Calculated properties

Compound	Space group	Functional	Result
PdRh2Te4	C2/m	r²SCAN	bulk modulus B0 80 GPa
KTi2Cl6	C2/m	r2SCAN+U+rVV10	formation enthalpy -1.99 eV/atom
Rb₂BaZn₂O₄	C2/m	r2SCAN shifted to the HSE06 gap	energy at which direct absorption first reaches 1 per micrometre 3.54 eV; theoretical blueshift of the absorption onset from the bandgap 0.27 eV; energy at which direct absorption first reaches 10 per micrometre 4.64 eV; 589 nm absorption coefficient due to k-conserving transitions 0.00 per μm; η_max of an ideal 0.5 μm thick solar cell (direct transitions only) 1.0 %
Cu₄Si	I4/m	r²SCAN	ωp 7.40 eV; r.m.s. Fermi speed 9.64 ×10⁵ m/s; ρλ 9.09 ×10⁻¹⁶ Ω m²; lowest Drude plasma frequency 7.21 eV; highest plasma frequency ωp in any direction 7.49 eV; ρ × λ (best axis) 8.98 ×10⁻¹⁶ Ω m²
Er₃Rh₃Ga₈	Immm	r²SCAN	DOS at the Fermi level 0.51 per eV per atom
Zr₂TaRu₅B₂	P4/mbm	r²SCAN	unscreened Drude ħω_p 2.85 eV; minimum unscreened plasma energy over polarizations 2.74 eV; energy of the lowest-lying plasmon 23.60 eV; solar energy absorption of an opaque layer 48 %; T_vis of a 10 nm film 14 %; hyperbolic bandwidth 0.00 eV
ScCoAl₂	Cmcm	r²SCAN	Bader partial charge averaged over Sc sites 1.53 e; Bader partial charge averaged over Co sites -3.46 e; Bader partial charge averaged over Al sites 0.97 e
Mn4OF8	Cc	r2SCAN+U shifted to the HSE06 gap	refractive index n (λ → ∞) 1.66; electronic contribution to the dielectric constant 2.76; n(589 nm) 1.76; optical anisotropy Δn in the long-wavelength limit 0.182; birefringence at a wavelength of 589 nm 0.278; Abbe number 5.4
Nb2Rh3Pt	Cmmm	r²SCAN	ε2^inter(3 eV) 30; ε2^inter(5 eV) 9.8
LaScAs₂	R3̄m	r²SCAN	Sc–As nearest-neighbor distance 2.82 angstrom; La–As nearest-neighbor distance 3.04 angstrom
Zr₂RhGa₈	P4/mmm	r²SCAN	absorption cross section per unit volume of a small sphere in water from 400 to 700 nm 14 μm²/μm³; absorption cross section per unit volume of a small sphere in water from 700 to 1350 nm 4.7 μm²/μm³
Ba₄Pd	I4/mmm	r2SCAN+rVV10	Ba 5p electron count per atom (filled states) 6.0; barycentre of the filled part of the Ba 5p band referenced to the Fermi energy -14.47 eV; Pd 4d electron count per atom (filled states) 9.7; barycentre of the filled part of the Pd 4d band referenced to the Fermi energy -3.04 eV
YMg₆Cu₆	Immm	r²SCAN	average Bader volume of Y 18.1 Å^3; average Bader volume of Mg 7.4 Å^3; average Bader volume of Cu 25.3 Å^3
NbMn₃Pt₁₂	P4/mmm	r²SCAN	formation enthalpy -0.58 eV/atom
TlFeCl₄	P2₁/m	r2SCAN+U+rVV10	formation enthalpy -1.10 eV/atom
LaCuP	P-6m2	r²SCAN	spectral reflectance R(λ) at 450 nm 37 %; spectral reflectance R(λ) at 550 nm 44 %; spectral reflectance R(λ) at 633 nm 43 %; spectral reflectance R(λ) at 650 nm 43 %
KCdAsBr₆	P312	r2SCAN+rVV10	basal-plane hole effective mass 13 m0; mh* along c 4.2 m0
RuSn₂	I4/mcm	r²SCAN	ε2^inter(0.5 eV) 32; ε2^inter(0.75 eV) 31; ε2^inter(1 eV) 31; ε2^inter(1.25 eV) 29; ε2^inter(1.5 eV) 13; ε2^inter(2 eV) 8.1
SrYAuS₃	Cmcm	r2SCAN shifted to the HSE06 gap	refractive index na at 589 nm 2.72; b-axis refractive index at 589 nm 2.67; refractive index n in the crystallographic c direction at λ = 589 nm 2.74
C12H12Cl2CuN8O8	C2/m	r2SCAN+rVV10	N–H nearest-neighbor distance 1.02 angstrom; C–H nearest-neighbor distance 1.08 angstrom; C–N nearest-neighbor distance 1.32 angstrom; minimum C–C interatomic distance 1.37 angstrom; O–Cl nearest-neighbor distance 1.44 angstrom; Cu–N nearest-neighbor distance 1.99 angstrom
C19H24Cl2N2O9	P1	r2SCAN+rVV10	elastic tensor component C44 9.0 GPa; elastic tensor component C55 7.5 GPa; elastic tensor component C66 8.2 GPa; elastic tensor component C14 1.0 GPa; elastic tensor component C15 2.6 GPa; elastic tensor component C16 3.4 GPa
CaAgCuF₆	P3̄1c	r2SCAN shifted to the HSE06 gap	no(589 nm) 0.58; refractive index n in the crystallographic c direction at λ = 589 nm 0.26
Mg₂Pd₃Zn	Cmmm	r²SCAN	CIE L* 82; CIELAB red-green coordinate a* 2; b* 9; C* value in CIELAB color space 9
SrScPt2	R-3m	r²SCAN	DOS at the Fermi level 0.49 per eV per atom
SrSnIrO₆	P3̄1c	r²SCAN	⟨μ_spin(Ir)⟩ including induced moments 2.83 μB
K3Li2AuF9	C2/m	r²SCAN	conduction-band density-of-states effective mass 3.7 m0; effective conduction band density of states (300 K) 1.8e+20 cm⁻³; spacing of the two lowest conduction bands in the spin channel of the CBM 0.36 eV; effective hole mass 42 m0; density of states effective mass of holes 16 m0; valence band effective density of states Nv at 300 K 1.5e+21 cm⁻³
Y₂CoSe	Cmcm	r²SCAN	DOS at the Fermi level 0.39 per eV per atom
CaYPtAu	Amm2	r²SCAN	DOS at the Fermi level 0.65 per eV per atom
K₂Hf(AsO₄)₂	P3̄	r²SCAN	Vzz(K) -2.41 ×10²¹ V/m²; ηQ(K) 0.00; modulus of the potassium nuclear quadrupole coupling e²Qq/h 3.51 MHz; highest-frequency K NQR line 1.76 MHz; Vzz(Hf) -1.77 ×10²¹ V/m²; ηQ(Hf) 0.00
ZrTiCSb	P-3m1	r²SCAN	bulk modulus B0 141 GPa
MoRu₃	P6₃/mmc	r²SCAN	spectral reflectance R(λ) at 450 nm 67 %; spectral reflectance R(λ) at 550 nm 63 %; spectral reflectance R(λ) at 633 nm 63 %; spectral reflectance R(λ) at 650 nm 63 %
Ti₃NiO	Cmcm	r²SCAN	ε2^inter(0.5 eV) 56; ε2^inter(0.75 eV) 42; ε2^inter(1 eV) 30; ε2^inter(1.25 eV) 34; ε2^inter(1.5 eV) 30; ε2^inter(2 eV) 21